DFT results

Hf2Ni2GeSi3 (Pm) was studied in DFT-PBEsol, where its calculated energy gap equals 0.00 eV.

Within DFT-PBE, a nanosheet of NbOTe is found to have a calculated energy gap of 0.00 eV.

Within vdW-DF-cx, 3R-tantalum disulfide is found to have a calculated energy gap of 0.00 eV.

A sheet of WReS3Se was studied in MS2, where its calculated energy gap equals 0.00 eV.

Ga7InSe4S4 (Cm) was studied in r2SCAN+D3(BJ), where its calculated energy gap equals 1.53 eV.

Within DFT-PBEsol, LaTaO4 (lanthanum tantalate) (P-4m2) is found to have a calculated energy gap of 1.94 eV.

Within HSE06@PBE, ordered Ge1.5Si1.5N4 (P-6) (under uniaxial strain of +1% in the [0001] direction, other dimensions fixed) is found to have a calculated energy gap of 4.63 eV.

Experiment gives TiO2 (C2/m) a band gap of 3.0 eV (TiO2 (B), n-type). titanium dioxide-B was studied in GFN1-xTB (tight binding), where its calculated energy gap equals 2.09 eV.

Within HSE06@PBE, In3GaTeSe3 (P3m1) (at 1 GPa) is found to have a calculated energy gap of 0.73 eV.

Within WC, Co2Ta9S6 (P-62m) ((0001) biaxial strain, ε = +1.5%) is found to have a calculated energy gap of 0.00 eV.

When unstrained SiC (2H, P63mc) is measured, the band gap is 3.2 eV. wurtzite silicon carbide ((10-10) in-plane biaxial strain of +1.5%, no out-of-plane cell relaxation) was studied in TPSS, where its calculated energy gap equals 2.31 eV.

When unstrained ZnGeN2 (Pna21) is measured, the band gap is 3.4 eV (direct). ZnGeN2 (zinc germanium nitride) (P3m1) ((10-10) biaxial strain, ε = +2.4%) was studied in DFT-HSE06 (remark: doubtful: the gap is so narrow that the bands may be crossed or inverted), where its calculated energy gap equals 0.09 eV.